Simulation summary

CoCaGe2O6 in C2/c
functional: r²SCAN
magnetic moment per atom: 0.00 μB per atom

WVZr in Imma, (121) face
functional: r²SCAN
Ead of H using r²SCAN: -1.14 eV

ZrSnO4 in P2/c, (11-1) surface
functional: HSE06, as a correction to r2SCAN+rVV10
remark: about 0.5 eV less on a face of like energy
HSE06-calculated ionization energy (IE): 8.52 eV
HSE06 electron affinity of the most stable surface: 3.24 eV

In2CaO4 in Fd-3m
functional: r²SCAN
volumetric mass density: 5.55 g/cm³
decomposition energy ΔEd (compound minus competing phases): 16 meV/atom
cohesive energy Ec: 4.85 eV per atom

Hg2GeSiAs4 in I-4
functional: r2SCAN+rVV10
volumetric mass density: 6.81 g/cm³
decomposition energy ΔEd (compound minus competing phases): 43 meV/atom
cohesive energy Ec: 2.84 eV per atom

InAuO2 in R-3m
functional: r²SCAN
calculated VBM–CBM gap: 0.28 eV

V5Si4 in Pnma, (010) face
functional: r²SCAN
vacuum work function: 4.86 eV

Tl2ZnSiTe4 in I-42m
functional: r2SCAN+rVV10
shear modulus: 16 GPa
Young's modulus (Y): 40 GPa

DyK3As2S8 in C2/c, Cd interstitial (Cd_i)
functional: r2SCAN+rVV10, against HSE06's band edges
remark: 4f levels left out
defect donor level below the conduction band edge: 1.54 eV
acceptor energy level EA measured from the top of the valence band: 2.07 eV
ionisation energy of the defect's deepest level with respect to the closer band edge: 1.23 eV

SiO2 in P6222, B on Si's site
functional: the study of a defect (r2SCAN, against HSE06's band edges, with one trapped carrier's self-interaction removed)
defect formation energy E_f (EF at midgap, most favorable chemical potentials): 0.92 eV

SnLiSbSe3 in P21/c
functional: HSE06
calculated Eg^dir: 0.52 eV
calculated band gap including spin-orbit coupling: 0.48 eV

C14 Be2Fe
functional: r2SCAN, Reuss's bound at 300 K
r2SCAN Reuss-averaged bulk modulus at 300 K: 145.4 GPa